Calculated properties

| compound | system | functional | remark | shortest cell edge in the pseudocubic setting [Å] | intermediate pseudo-cubic cell parameter [Å] | longest edge of the pseudocubic cell [Å] |
|---|---|---|---|---|---|---|
| Ce-doped polar orthorhombic HfO2 (Pca2₁) with Ce on 6.25% of cation sites | coherent with the (111) plane of the polar phase at 0% biaxial strain, in its own most stable orientation, one SQS supercell (Hf30Ce2O64) | DFT (PBEsol) | not checked against measurements | 5.050 | 5.074 | 5.244 |
| P21/c HfO2 co-doped with 12.5% Y on the cation sublattice and 6.25% F on the anion sublattice | fully relaxed Hf28Y4O60F4 supercell, one special quasi-random structure | DFT (PBEsol) | not checked against measurements | 5.159 | 5.198 | 5.315 |
| monoclinic (P21/c) HfO2 with La on 6.25% of the cation sites and compensating vacancies on 1.56% of the O sites, with the dopants filling adjacent cation planes in turn, normal to the polar phase's c axis | stress-free, Hf30La2O63 cell | DFT (r2SCAN) | not checked against measurements | 5.158 | 5.215 | 5.320 |
| tetragonal (P42/nmc) phase of ZrO2 doped with Y on 6.25% of cation sites, with 1.56% of the O sites vacant for charge compensation | coherent with the (001) plane of the polar phase at -1% biaxial strain, in its own most stable orientation, one SQS supercell (Zr30Y2O63) | DFT (LDA) | not checked against measurements | 4.981 | 5.057 | 5.168 |
| monoclinic (P21/c) HfO2 with Nd on 6.25% of the cation sites and compensating vacancies on 1.56% of the O sites | clamped to the polar phase's (001) plane at -2% biaxial strain, in its own lowest orientation, one quasi-random Hf30Nd2O63 cell | r2SCAN+rVV10 | not checked against measurements | 4.940 | 5.153 | 5.341 |
| antipolar orthorhombic (Pbca) HfO2 with Sc on 12.5% of the cation sites and Nb on 12.5% of the cation sites | stress-free, one quasi-random Hf24Sc4Nb4O64 cell | r2SCAN+rVV10 | not checked against measurements | 4.966 | 5.031 | 5.199 |
| (Al, Ta)-codoped t-HfO2 (P42/nmc) with dopants on 6.25% and 6.25% of cation sites, respectively | coherent with the (001) plane of the polar phase at 0% biaxial strain, in its own most stable orientation, one SQS supercell (Hf28Al2Ta2O64) | r2SCAN+rVV10 | not checked against measurements; the tetragonal cell is distorted, and is tetragonal only on average | 4.979 | 5.076 | 5.233 |
| O-deficient, Al-doped monoclinic Hf0.5Zr0.5O2 (P21/c), 6.25% of cation sites holding Al and 1.56% of O sites empty for charge neutrality | coherent with the (111) plane of the polar phase at +1% biaxial strain, in its own most stable orientation, one SQS supercell (Hf15Zr15Al2O63) | DFT (PBEsol) | not checked against measurements; the monoclinic phase is strongly distorted | 5.046 | 5.172 | 5.371 |